compound; space group; case; functional; remark; ΔHf [eV per atom]
ordered In0.5Ga0.5P0.75As0.25; P3m1, no. 156; -; DFT (r2SCAN); -; -0.4
HfTi2SiO8; Immm; -; DFT-PBEsol; -; -3.0
Fr3NaBrCl3; Amm2; -; mBEEF; -; -2.0
MnBSbO; Pmc21, no. 26; -; DFT-PBEsol; -; -0.5
ordered ZrSSe0.5Te0.5; P21/m, no. 11; -; PET-OMat-S (machine-learned potential); doubtful: it relaxed to a cell whose proportions differ from the given one's by over 8%; -1.3
GaBiSe2; R-3m; -; DFT (r2SCAN); -; -0.3
V3CrC4; P4/mmm, no. 123; -; MACE-MPA-0 (machine-learned potential); -; -0.3
W3Mo4; I4/mmm, no. 139; -; MACE-MPA-0 (machine-learned potential); -; 0.0
CaFeSb2O6; R3, no. 146; -; OFR2; doubtful: it includes the strain energy of another functional's geometry; -1.6
Sc2IrCo; I41/amd, no. 141; -; optPBE-vdW; doubtful: it includes the strain energy of another functional's geometry; -0.8
Ti5WIr4; P4/mmm; -; MACE-MPA-0 (machine-learned potential); -; -0.7
Pt3Ir2CuAl6; Cmmm, no. 65; -; LAK; doubtful: it includes the strain energy of another functional's geometry; -0.9
CsIF2; P63/mmc, no. 194; -; WC; -; -1.9
Ca6AlSnO2; Fm-3m; -; DFT (LDA); doubtful: it includes the strain energy of another functional's geometry; -1.8
Ta2W3Pb; Cmmm; -; RPA@r²SCAN; -; 0.3
CuNbO3; R-3, no. 148; -; DFT-PBEsol; -; -2.0
BaIn2; Imma, no. 74; -; DFT-PBEsol; -; -0.5
TiAlCu3; R-3m, no. 166; R-3m ordered phase, 37% dissimilar pairs; SevenNet-0 (machine-learned potential); -; -0.2
SbSeCl; P63mc; -; MACE-MPA-0+D3(BJ) (machine-learned potential); -; -0.6
InB3AsSb3; Pmm2; -; DFT-PBEsol; -; 0.3
Ag10Au2In3Bi; Pmmm, no. 47; -; TM; doubtful: it includes the strain energy of another functional's geometry; 0.0
SnSi5Ge6; C222; -; DFT (r2SCAN); -; 0.0
Mg2RhCuO6; R3; -; optPBE-vdW; doubtful: it includes the strain energy of another functional's geometry; -1.6
BaPbAu2As2; P-3m1; -; hybrid DFT (HSE06); doubtful: it includes the strain energy of another functional's geometry; -0.6